Simulation summary

fluorinated rutile SnO2(110), with 4.7 terminal F and 4.7 bridging F per nm², after replacing 2.3 O per nm² by 2 F each, 1.29 nm² cell | r2SCAN+rVV10 (remark: a rebuilt layer, which a real surface needn't reach; sensitive to the slab's thickness) | Bader charge before modification (mean), lifted surface Sn bonded to 3 added F: 2.68 e | post-modification mean Bader charge, lifted surface Sn bonded to 3 added F: 2.78 e | mean length of the intact back bonds to F before the modification (lifted surface Sn bonded to 3 F of the added atoms): 2.080 Å | mean length of the intact back bonds to F after the modification (lifted surface Sn bonded to 3 F of the added atoms): 2.211 Å
β-Si₃N₄(0001) with 6.0 OH and 6.0 NH per nm², in which Cl has replaced 2.0 OH per nm², 1.50 nm^2 surface supercell | r2SCAN+rVV10 (remark: the starting surface has a lower form) | average Bader charge, before surface modification, on surface Si atoms that receive 1 added Cl: 3.25 e | mean net atomic charge (Bader) after modification, surface Si with 1 added Cl neighbors: 3.18 e | mean Si–N back-bond length before modification, for back bonds that stay intact, surface Si bonded to 1 of the added Cl: 1.724 Å | final mean length of surviving Si–N back bonds at surface Si coordinated by 1 added Cl: 1.716 Å
hydroxylated (0001) surface of α-Al₂O₃, carrying 15.3 bridging OH per nm², with 1.5 HCl per nm² adsorbed, 1.37 nm^2 surface supercell | r2SCAN+rVV10 | average Bader charge, before surface modification, on surface O atoms that receive 1 added H: -1.50 e | mean net atomic charge (Bader) after modification, surface O with 1 added H neighbors: -1.42 e | mean O–Al back-bond length before modification, for back bonds that stay intact, surface O bonded to 1 of the added H: 1.871 Å | final mean length of surviving O–Al back bonds at surface O coordinated by 1 added H: 1.982 Å
initially bare MgO(100), after adsorbing 5.7 HBr per nm², 1.41 nm² cell | r2SCAN+rVV10 (remark: a rebuilt layer, which a real surface needn't reach) | average Bader charge, before surface modification, on surface O atoms that receive 1 added H: -1.74 e | mean net atomic charge (Bader) after modification, surface O with 1 added H neighbors: -1.54 e | mean O–Mg back-bond length before modification, for back bonds that stay intact, surface O bonded to 1 of the added H: 2.104 Å | final mean length of surviving O–Mg back bonds at surface O coordinated by 1 added H: 2.123 Å
initially bare bixbyite Y₂O₃(111) surface after replacement of 4.6 O/nm² with Cl (2 Cl per O replaced), 1.94 nm^2 surface supercell | r2SCAN+rVV10 (remark: a rebuilt layer, which a real surface needn't reach) | average Bader charge, before surface modification, on surface Y atoms that receive 3 added Cl: 2.19 e | mean net atomic charge (Bader) after modification, surface Y with 3 added Cl neighbors: 2.18 e | mean Y–O back-bond length before modification, for back bonds that stay intact, surface Y bonded to 3 of the added Cl: 2.266 Å | final mean length of surviving Y–O back bonds at surface Y coordinated by 3 added Cl: 2.240 Å
initially bare Al(110), after adsorbing 2.2 O per nm², 0.90 nm² cell | r2SCAN+rVV10 | average Bader charge, before surface modification, on surface Al atoms that receive 1 added O: -0.07 e | mean net atomic charge (Bader) after modification, surface Al with 1 added O neighbors: 0.61 e | d_bb(Al–Al), mean over intact back bonds, before modification, surface Al bonded to 1 added O: 2.789 Å | mean bond distance from surface Al carrying 1 added O to its back-bonded Al neighbours, intact bonds, after modification: 2.807 Å
anatase TiO₂ (001), hydroxylated with 4.7 terminal OH per nm², at a HF coverage of 4.7 per nm², 1.28 nm^2 surface supercell | r2SCAN+rVV10 (remark: a rebuilt layer, which a real surface needn't reach) | average Bader charge, before surface modification, on surface O atoms that receive 1 added H: -1.16 e | mean net atomic charge (Bader) after modification, surface O with 1 added H neighbors: -1.21 e | mean O–Ti back-bond length before modification, for back bonds that stay intact, surface O bonded to 1 of the added H: 1.796 Å | final mean length of surviving O–Ti back bonds at surface O coordinated by 1 added H: 1.838 Å
reconstructed clean β-Ga₂O₃(010) surface after replacement of 0.7 O atoms per nm² with 2 F each, 1.37 nm^2 surface supercell | r2SCAN+rVV10 (remark: a rebuilt layer, which a real surface needn't reach) | average Bader charge, before surface modification, on surface Ga atoms that receive 1 added F: 1.94 e | mean net atomic charge (Bader) after modification, surface Ga with 1 added F neighbors: 1.99 e | mean Ga–O back-bond length before modification, for back bonds that stay intact, surface Ga bonded to 1 of the added F: 1.948 Å | final mean length of surviving Ga–O back bonds at surface Ga coordinated by 1 added F: 1.916 Å
hydroxylated monoclinic HfO2(001), with 7.6 bridging OH per nm², after replacing 3.8 OH per nm² by F, 1.05 nm² cell | r2SCAN+rVV10 | average Bader charge, before surface modification, on surface Hf atoms that receive 1 added F: 2.71 e | mean net atomic charge (Bader) after modification, surface Hf with 1 added F neighbors: 2.72 e | mean Hf–O back-bond length before modification, for back bonds that stay intact, surface Hf bonded to 1 of the added F: 2.123 Å | final mean length of surviving Hf–O back bonds at surface Hf coordinated by 1 added F: 2.121 Å
pristine GaN(101̄0) after adsorption of 3.0 HF/nm², 0.99 nm^2 surface supercell | r2SCAN+rVV10 | average Bader charge, before surface modification, on surface N atoms that receive 1 added H: -1.59 e | mean net atomic charge (Bader) after modification, surface N with 1 added H neighbors: -1.50 e | mean N–Ga back-bond length before modification, for back bonds that stay intact, surface N bonded to 1 of the added H: 1.858 Å | final mean length of surviving N–Ga back bonds at surface N coordinated by 1 added H: 1.939 Å
Br-covered Au(100) at a coverage of 17.8 Br atoms/nm², starting from the clean surface, 1.34 nm^2 surface supercell | r2SCAN+rVV10 (remark: a rebuilt layer, which a real surface needn't reach) | Bader charge before modification (mean), lifted surface Au bonded to 4 added Br: -0.05 e | post-modification mean Bader charge, lifted surface Au bonded to 4 added Br: 0.50 e | avg. d(Au–Au) of intact backbonds before modification (lifted surface Au bound to 4 added Br): 2.900 Å | average length of the intact Au–Au back bonds after surface modification, for a lifted surface Au bonded to 4 added Br: 3.340 Å
hydroxylated bixbyite In2O3(111), with 3.4 bridging OH per nm², after replacing 0.6 OH per nm² by Br, 1.78 nm² cell | r2SCAN+rVV10 | average Bader charge, before surface modification, on surface In atoms that receive 1 added Br: 1.97 e | mean net atomic charge (Bader) after modification, surface In with 1 added Br neighbors: 1.91 e | mean In–O back-bond length before modification, for back bonds that stay intact, surface In bonded to 1 of the added Br: 2.204 Å | final mean length of surviving In–O back bonds at surface In coordinated by 1 added Br: 2.187 Å